Relaxed structures from a DFT study of the reaction B-N-H* + BCl3 → B-N-BCl2* + HCl (next cycle's ligand exchange; following N-H* + BCl3 → N-BCl2* + HCl and then N-BCl2* + NH3 → N-BCl(NH2)* + HCl and then N-BCl(NH2)* + NH3 → N-B(NH2)2* + HCl; the grafted B is bonded to one NH of the surface) on β-Si3N4(0001) with 6.0 NH2 and 6.0 NH per nm²

They can include metastable forms, forms that only their symmetry keeps from distorting, and reference structures, such as a clean host or a free molecule. Many lattices were held, and may come from another functional. Learned potentials proposed many of the starting structures, and made any amorphous part.

A slab (2 B, 2 Cl, 47 H, 71 N and 45 Si atoms), relaxed in r2SCAN+rVV10 with the first 60 atoms held:
167
Lattice="13.1581 0 0 -6.5791 11.3953 0 0 0 25" pbc="T T F"
H 10.907 0.976 6
H 6.859 1.361 6
H 1.971 1.461 6
H 4.328 4.775 6
H 0.28 5.159 6
H 8.55 5.26 6
H -2.251 8.573 6
H 6.859 8.958 6
H 1.971 9.058 6
H 4.546 1.866 6.36
H -0.657 2.727 6.36
H 9.268 3.005 6.359
H -2.033 5.664 6.36
H 5.922 6.525 6.36
H 2.69 6.803 6.359
H 4.546 9.463 6.36
H -0.657 10.323 6.36
H -3.89 10.602 6.359
N 8.772 0 7.197
Si 10.487 0.212 7.197
Si 7.731 1.378 7.197
Si 1.52 2.207 7.197
N -0.203 2.392 7.197
N 4.609 2.426 7.197
N 8.752 2.779 7.197
N 2.193 3.798 7.197
Si 3.908 4.011 7.197
Si 1.152 5.177 7.197
Si 8.099 6.006 7.197
N -1.97 6.225 7.197
N 6.376 6.19 7.197
N 2.173 6.577 7.197
N -4.386 7.597 7.197
Si -2.672 7.809 7.197
Si 7.731 8.975 7.197
Si 1.52 9.804 7.197
N -0.203 9.989 7.197
N 4.609 10.023 7.197
N -4.406 10.375 7.197
N 4.386 0 8.649
N 10.985 1.02 8.649
N 1.97 1.372 8.649
N 6.782 1.406 8.649
Si 5.059 1.591 8.649
Si -1.152 2.42 8.649
Si 9.251 3.586 8.649
N -2.193 3.798 8.649
N 4.406 4.818 8.649
N 0.203 5.205 8.649
N 8.549 5.171 8.649
Si -1.52 5.39 8.649
Si 5.427 6.218 8.649
Si 2.672 7.384 8.649
N 4.386 7.597 8.649
N -2.173 8.617 8.649
N 1.97 8.969 8.649
N 6.782 9.003 8.649
Si 5.059 9.188 8.649
Si -1.152 10.017 8.649
Si -3.908 11.183 8.649
Si 10.493 0.2 10.103
Si 7.737 1.391 10.104
Si 1.505 2.208 10.102
N -0.22 2.391 10.093
N 4.618 2.414 10.093
N 8.76 2.791 10.094
N 2.193 3.799 10.133
Si 3.915 3.998 10.101
Si 1.159 5.189 10.102
Si 8.087 6.006 10.103
N -1.961 6.212 10.094
N 6.362 6.19 10.093
N 2.182 6.591 10.093
N -4.385 7.597 10.132
Si -2.664 7.798 10.103
Si 7.738 8.987 10.102
Si 1.504 9.802 10.105
N -0.219 9.989 10.094
N 4.616 10.009 10.095
N -4.401 10.389 10.093
N 2.192 11.393 10.141
N 4.381 0.001 11.637
N 10.992 0.998 11.558
N 1.947 1.374 11.554
N 6.795 1.425 11.559
Si 5.073 1.585 11.552
Si -1.164 2.408 11.554
Si 9.248 3.602 11.555
N -2.191 3.799 11.642
N 4.416 4.798 11.556
N 0.217 5.224 11.556
N 8.531 5.174 11.556
Si -1.504 5.387 11.556
Si 5.422 6.205 11.555
Si 2.674 7.399 11.55
N 4.39 7.596 11.645
N -2.166 8.6 11.557
N 1.944 8.969 11.566
N 6.796 9.019 11.557
Si 5.077 9.184 11.555
Si -1.167 10.009 11.553
Si -3.915 11.198 11.554
N -0.154 2.433 12.93
N 4.546 2.441 12.932
N 8.765 2.722 12.934
N 6.426 6.222 12.937
N -2.015 6.251 12.936
N 2.209 6.495 12.928
N -0.162 10.046 12.929
N 4.551 10.047 12.934
N -4.402 10.321 12.937
Si 10.482 0.232 13.028
Si 7.717 1.376 13.028
Si 1.536 2.205 13.018
Si 3.897 4.017 13.014
Si 1.147 5.153 13.016
Si 8.121 6.006 13.022
Si -2.677 7.825 13.022
Si 7.727 8.96 13.02
Si 1.524 9.814 13.027
N 8.771 0.006 13.22
N 2.194 3.793 13.183
N -4.383 7.597 13.183
H 4.113 1.807 13.605
H 9.521 2.68 13.619
H -0.495 3.114 13.61
H -2.427 5.618 13.624
H 3.002 6.381 13.567
H 6.091 6.909 13.615
H 4.193 9.409 13.641
H -3.641 10.274 13.617
H -0.511 10.71 13.622
H 1.866 7.891 14.183
N 10.957 1.14 14.409
N 6.697 1.336 14.417
N 2.094 1.371 14.422
N 4.343 4.926 14.418
N 0.15 5.104 14.423
N 8.682 5.174 14.426
N -2.232 8.728 14.424
N 1.965 8.883 14.407
N 6.723 8.892 14.426
H 11.936 1.375 14.496
H 5.996 2.065 14.459
H 5.324 5.148 14.524
H 1.792 0.415 14.553
H 8.377 4.222 14.573
H -0.51 5.856 14.568
H -1.25 8.926 14.567
H 6.082 9.658 14.586
H 10.55 0.897 15.301
H 7.169 1.25 15.309
H 2.041 1.9 15.282
H 3.955 4.569 15.282
H 0.625 4.852 15.279
H 8.648 5.711 15.282
H -2.669 8.416 15.282
H 7.214 8.646 15.276
H 2.134 11.17 15.381
B 2.131 9.159 15.795
N 2.18 10.571 16.207
H 2.271 7.151 16.444
N 2.257 8.113 16.733
Cl 8.839 1.624 17.441
B 2.243 11.234 17.418
H 2.393 8.258 17.717
Cl 2.311 10.431 18.992

A slab (2 B, 2 Cl, 47 H, 71 N and 45 Si atoms), relaxed in r2SCAN+rVV10 with the first 60 atoms held:
167
Lattice="13.1581 0 0 -6.5791 11.3953 0 0 0 25" pbc="T T F"
H 10.907 0.976 6
H 6.859 1.361 6
H 1.971 1.461 6
H 4.328 4.775 6
H 0.28 5.159 6
H 8.55 5.26 6
H -2.251 8.573 6
H 6.859 8.958 6
H 1.971 9.058 6
H 4.546 1.866 6.36
H -0.657 2.727 6.36
H 9.268 3.005 6.359
H -2.033 5.664 6.36
H 5.922 6.525 6.36
H 2.69 6.803 6.359
H 4.546 9.463 6.36
H -0.657 10.323 6.36
H -3.89 10.602 6.359
N 8.772 0 7.197
Si 10.487 0.212 7.197
Si 7.731 1.378 7.197
Si 1.52 2.207 7.197
N -0.203 2.392 7.197
N 4.609 2.426 7.197
N 8.752 2.779 7.197
N 2.193 3.798 7.197
Si 3.908 4.011 7.197
Si 1.152 5.177 7.197
Si 8.099 6.006 7.197
N -1.97 6.225 7.197
N 6.376 6.19 7.197
N 2.173 6.577 7.197
N -4.386 7.597 7.197
Si -2.672 7.809 7.197
Si 7.731 8.975 7.197
Si 1.52 9.804 7.197
N -0.203 9.989 7.197
N 4.609 10.023 7.197
N -4.406 10.375 7.197
N 4.386 0 8.649
N 10.985 1.02 8.649
N 1.97 1.372 8.649
N 6.782 1.406 8.649
Si 5.059 1.591 8.649
Si -1.152 2.42 8.649
Si 9.251 3.586 8.649
N -2.193 3.798 8.649
N 4.406 4.818 8.649
N 0.203 5.205 8.649
N 8.549 5.171 8.649
Si -1.52 5.39 8.649
Si 5.427 6.218 8.649
Si 2.672 7.384 8.649
N 4.386 7.597 8.649
N -2.173 8.617 8.649
N 1.97 8.969 8.649
N 6.782 9.003 8.649
Si 5.059 9.188 8.649
Si -1.152 10.017 8.649
Si -3.908 11.183 8.649
Si 10.493 0.2 10.103
Si 7.737 1.391 10.104
Si 1.505 2.207 10.102
N -0.22 2.391 10.093
N 4.618 2.414 10.093
N 8.76 2.791 10.094
N 2.193 3.799 10.133
Si 3.914 3.998 10.101
Si 1.159 5.189 10.102
Si 8.087 6.006 10.103
N -1.961 6.212 10.094
N 6.361 6.189 10.093
N 2.182 6.591 10.093
N -4.385 7.597 10.132
Si -2.664 7.798 10.103
Si 7.738 8.987 10.102
Si 1.504 9.802 10.105
N -0.22 9.989 10.094
N 4.616 10.009 10.095
N -4.401 10.389 10.093
N 2.192 11.393 10.142
N 4.381 0.001 11.638
N 10.991 0.999 11.559
N 1.947 1.374 11.555
N 6.795 1.425 11.559
Si 5.074 1.585 11.552
Si -1.165 2.409 11.554
Si 9.248 3.603 11.555
N -2.192 3.799 11.642
N 4.415 4.798 11.556
N 0.217 5.224 11.556
N 8.531 5.174 11.556
Si -1.504 5.387 11.556
Si 5.421 6.204 11.555
Si 2.674 7.399 11.55
N 4.39 7.596 11.644
N -2.166 8.6 11.557
N 1.944 8.969 11.566
N 6.796 9.019 11.557
Si 5.077 9.183 11.554
Si -1.167 10.009 11.553
Si -3.915 11.198 11.554
N -0.155 2.433 12.931
N 4.546 2.442 12.931
N 8.766 2.721 12.934
N 6.424 6.22 12.937
N -2.016 6.251 12.936
N 2.208 6.496 12.928
N -0.162 10.046 12.929
N 4.549 10.046 12.932
N -4.402 10.321 12.937
Si 10.482 0.231 13.028
Si 7.718 1.376 13.028
Si 1.536 2.206 13.018
Si 3.897 4.018 13.014
Si 1.147 5.154 13.016
Si 8.12 6.006 13.023
Si -2.678 7.825 13.022
Si 7.726 8.96 13.021
Si 1.524 9.814 13.028
N 8.771 0.006 13.221
N 2.194 3.794 13.184
N -4.385 7.597 13.184
H 4.112 1.808 13.604
H 9.521 2.68 13.619
H -0.495 3.116 13.61
H -2.429 5.618 13.622
H 3 6.385 13.568
H 6.086 6.903 13.617
H 4.196 9.408 13.642
H -3.641 10.273 13.617
H -0.51 10.709 13.623
H 1.86 7.894 14.195
N 10.959 1.136 14.411
N 6.698 1.339 14.418
N 2.094 1.371 14.422
N 4.34 4.923 14.42
N 0.151 5.105 14.423
N 8.68 5.173 14.426
N -2.234 8.727 14.424
N 1.96 8.886 14.413
N 6.72 8.892 14.425
H 11.938 1.372 14.494
H 5.997 2.068 14.457
H 5.322 5.138 14.538
H 1.793 0.415 14.551
H 8.376 4.22 14.572
H -0.513 5.853 14.57
H -1.253 8.926 14.569
H 6.083 9.661 14.587
H 10.56 0.88 15.303
H 7.171 1.261 15.31
H 2.037 1.898 15.283
H 3.939 4.568 15.279
H 0.621 4.845 15.28
H 8.646 5.708 15.284
H -2.675 8.42 15.281
H 7.206 8.638 15.275
H 2.13 11.18 15.378
B 2.138 9.17 15.797
N 2.187 10.583 16.204
H 2.273 7.166 16.461
N 2.271 8.131 16.742
Cl 8.848 1.639 17.432
B 2.26 11.249 17.413
H 2.412 8.283 17.724
Cl 2.36 10.453 18.989

A slab (2 B, 2 Cl, 47 H, 71 N and 45 Si atoms), relaxed in r2SCAN+rVV10 with the first 60 atoms held:
167
Lattice="13.1581 0 0 -6.5791 11.3953 0 0 0 25" pbc="T T F"
H 10.907 0.976 6
H 6.859 1.361 6
H 1.971 1.461 6
H 4.328 4.775 6
H 0.28 5.159 6
H 8.55 5.26 6
H -2.251 8.573 6
H 6.859 8.958 6
H 1.971 9.058 6
H 4.546 1.866 6.36
H -0.657 2.727 6.36
H 9.268 3.005 6.359
H -2.033 5.664 6.36
H 5.922 6.525 6.36
H 2.69 6.803 6.359
H 4.546 9.463 6.36
H -0.657 10.323 6.36
H -3.89 10.602 6.359
N 8.772 0 7.197
Si 10.487 0.212 7.197
Si 7.731 1.378 7.197
Si 1.52 2.207 7.197
N -0.203 2.392 7.197
N 4.609 2.426 7.197
N 8.752 2.779 7.197
N 2.193 3.798 7.197
Si 3.908 4.011 7.197
Si 1.152 5.177 7.197
Si 8.099 6.006 7.197
N -1.97 6.225 7.197
N 6.376 6.19 7.197
N 2.173 6.577 7.197
N -4.386 7.597 7.197
Si -2.672 7.809 7.197
Si 7.731 8.975 7.197
Si 1.52 9.804 7.197
N -0.203 9.989 7.197
N 4.609 10.023 7.197
N -4.406 10.375 7.197
N 4.386 0 8.649
N 10.985 1.02 8.649
N 1.97 1.372 8.649
N 6.782 1.406 8.649
Si 5.059 1.591 8.649
Si -1.152 2.42 8.649
Si 9.251 3.586 8.649
N -2.193 3.798 8.649
N 4.406 4.818 8.649
N 0.203 5.205 8.649
N 8.549 5.171 8.649
Si -1.52 5.39 8.649
Si 5.427 6.218 8.649
Si 2.672 7.384 8.649
N 4.386 7.597 8.649
N -2.173 8.617 8.649
N 1.97 8.969 8.649
N 6.782 9.003 8.649
Si 5.059 9.188 8.649
Si -1.152 10.017 8.649
Si -3.908 11.183 8.649
Si 10.493 0.2 10.103
Si 7.738 1.391 10.104
Si 1.505 2.208 10.102
N -0.22 2.391 10.093
N 4.617 2.414 10.092
N 8.761 2.791 10.094
N 2.193 3.799 10.133
Si 3.914 3.998 10.102
Si 1.159 5.19 10.102
Si 8.087 6.006 10.103
N -1.962 6.212 10.094
N 6.362 6.189 10.093
N 2.182 6.591 10.093
N -4.385 7.597 10.132
Si -2.664 7.798 10.103
Si 7.738 8.987 10.102
Si 1.504 9.802 10.106
N -0.219 9.989 10.094
N 4.616 10.009 10.095
N -4.4 10.389 10.093
N 2.192 11.393 10.141
N 4.382 0.001 11.637
N 10.991 0.998 11.558
N 1.947 1.374 11.555
N 6.795 1.426 11.559
Si 5.073 1.585 11.552
Si -1.164 2.408 11.554
Si 9.249 3.602 11.555
N -2.191 3.799 11.641
N 4.415 4.799 11.556
N 0.217 5.224 11.556
N 8.532 5.174 11.557
Si -1.505 5.387 11.556
Si 5.421 6.205 11.555
Si 2.673 7.399 11.551
N 4.39 7.596 11.645
N -2.166 8.6 11.557
N 1.945 8.969 11.567
N 6.796 9.019 11.557
Si 5.077 9.184 11.554
Si -1.167 10.009 11.553
Si -3.915 11.198 11.553
N -0.155 2.433 12.93
N 4.544 2.442 12.931
N 8.766 2.722 12.934
N -2.018 6.25 12.936
N 6.425 6.222 12.937
N 2.207 6.497 12.929
N -0.162 10.046 12.929
N 4.55 10.047 12.932
N -4.4 10.321 12.936
Si 10.482 0.232 13.029
Si 7.717 1.377 13.028
Si 1.536 2.206 13.018
Si 3.897 4.018 13.015
Si 1.146 5.154 13.017
Si 8.12 6.006 13.023
Si -2.678 7.824 13.023
Si 7.727 8.96 13.02
Si 1.524 9.814 13.028
N 8.771 0.007 13.221
N 2.193 3.794 13.184
N -4.384 7.597 13.184
H 4.106 1.807 13.602
H 9.523 2.679 13.619
H -0.494 3.116 13.609
H -2.435 5.617 13.621
H 2.999 6.384 13.569
H 6.088 6.907 13.616
H 4.195 9.41 13.642
H -3.64 10.272 13.616
H -0.51 10.71 13.622
H 1.857 7.894 14.196
N 10.956 1.138 14.411
N 6.699 1.34 14.418
N 2.096 1.371 14.421
N 4.342 4.926 14.418
N 0.148 5.104 14.422
N 8.679 5.172 14.426
N -2.231 8.727 14.424
N 1.958 8.887 14.415
N 6.721 8.899 14.423
H 11.933 1.381 14.497
H 5.989 2.062 14.451
H 5.323 5.146 14.531
H 1.795 0.415 14.553
H 8.374 4.218 14.567
H -0.519 5.85 14.565
H -1.249 8.928 14.564
H 6.082 9.669 14.573
H 10.553 0.891 15.304
H 7.169 1.272 15.312
H 2.04 1.901 15.281
H 3.944 4.578 15.281
H 0.619 4.85 15.28
H 8.63 5.704 15.285
H -2.665 8.416 15.284
H 7.206 8.659 15.278
H 2.117 11.181 15.372
B 2.093 9.175 15.804
N 2.155 10.59 16.203
H 2.154 7.172 16.484
N 2.169 8.139 16.758
Cl 8.839 1.654 17.413
B 2.226 11.264 17.408
H 2.281 8.296 17.744
Cl 2.294 10.48 18.991
